DFT results

| compound | case | functional | remark | intrinsic-atomic-orbital (IAO) charge of Sn (ground state) [e] |
|---|---|---|---|---|
| amorphous HfO2/amorphous InGaZnO4 heterostructure | added Sn atom (bonded to 6 O at 2.02 to 2.15 Å; 3.3 Å into the amorphous InGaZnO4 from the interface) at Sn on Ga's site (charge +1; 3.3 Å into the amorphous InGaZnO4 from the interface) in a stack | HSE06 | one small model of the interface; includes a wider rearrangement of the stack | 1.76 |